First-principles data

* NbTiZrCsO$_{7}$ (P$\bar{1}$): r2SCANh calculated band gap 4.71 eV
* MoSI (F-43m): HSE06 calculated band gap 1.71 eV
* FeAu7 (Fm-3m): r2SCAN calculated band gap 0.00 eV
* CaTi2SnO6 (R3): DD-r2SCANH with spin-orbit coupling calculated band gap 2.71 eV
* silica (C2): HSE06 calculated band gap 7.55 eV; vs measured: SiO2 (quartz, P3121): band gap 9.0 eV (approximate)
* ScCuSe$_{2}$ (P$\bar{3}$m1): r2SCAN+rVV10 calculated band gap 1.50 eV
* SiPO3N (P1): GW (G0W0@r2SCAN) calculated band gap 8.58 eV
* Ta3In5Pb2Bi5 (P4/nmm): PBEsol calculated band gap 0.00 eV
* MoLiO$_{2}$ (P$\bar{1}$): HSE06 calculated band gap 1.81 eV
* TiHfBiTlO$_{6}$ (R3m): HSE06 calculated band gap 3.06 eV
* V$_{3}$Na$_{8}$KO$_{3}$S$_{9}$ (Cc): PBEsol calculated band gap 1.95 eV
* Ca$_{2}$O$_{2}$F$_{2}$ (C2/c): r2SCAN+rVV10 calculated band gap 4.18 eV